First-principles data

Sn2Si3C4Ge (R3m), at 1.5 GPa by GGA-PBEsol (remark: without LO-TO splitting) → top zone-centre optical mode 810 cm⁻¹
rhombohedral Sr2CuSi (R3m) by GGA-PBEsol → atomic volume 31 Å^3/atom
In3Al (Cmmm) by GGA-PBEsol → wavenumber of the lowest-lying optical phonon at the Brillouin zone centre (negative if imaginary) -27.95 cm⁻¹
hexagonal La3CuSnSe7 (P6_3), uniaxial [11-20] strain of -4.5%, laterally clamped by HSE → calculated VBM–CBM gap 2.1 eV
ScAl2N3 (I-4m2), +1% uniaxial strain along [001] by DD-RSH-CAM → calculated VBM–CBM gap 4.3 eV
ScTiAuGa (P4mm) by MACE-MPA-0 (machine-learned potential) → wavenumber of the lowest-lying optical phonon at the Brillouin zone centre (negative if imaginary) 77.57 cm⁻¹
hexagonal Zr4Al3 (P6/mmm) by HSE → electronic density of states near the Fermi level (within about 0.2 eV) 0.372 states/eV per atom
MgZnO2 (P3m1), -2% biaxial strain in the (0001) plane by LDA → atomic volume 11 Å^3/atom